First-principles data

AgRhSe2 in P63/mmc by r2SCAN => distance to the next valence band 0.00 eV
Rb2NaZn2F7 in I4/mmm by r2SCAN => distance to the next valence band 0.00 eV
K3Na2SnBi3 in Ibca by r2SCAN+rVV10 => distance to the next valence band 0.00 eV
In2ZrBr6 in P4/mnc by r2SCAN+rVV10 => distance to the next valence band 0.00 eV
Na3Sm2TbTe6 in C2/m by r2SCAN+rVV10 => distance to the next valence band 0.00 eV
Ca4PtO6 in R-3c by r2SCAN => distance to the next valence band 0.00 eV
sodium arsenide (Na3As) in Fm-3m by r2SCAN => distance to the next valence band 0.00 eV
C10H10Br8N2Sn in P-1 by r2SCAN+rVV10 => distance to the next valence band 0.02 eV
C34H26 in P-1 by r2SCAN+rVV10 => distance to the next valence band 0.50 eV
Ag2GeS3 in P21/c by r2SCAN => distance to the next valence band 0.00 eV
barium diselenide (BaSe2) in Cm by r2SCAN+rVV10 => distance to the next valence band 0.21 eV
BaZnOTe in P3m1 by r2SCAN+rVV10 => distance to the next valence band 0.00 eV
InSb3S6 in P21/m by r2SCAN+rVV10 => distance to the next valence band 0.00 eV
PdSnS in P213 by r2SCAN => distance to the next valence band 0.20 eV
Cs2US4 in I4/mmm by r2SCAN+rVV10 => distance to the next valence band 0.00 eV
LiGaThCl6 in P-31c by r2SCAN+rVV10 => distance to the next valence band 0.44 eV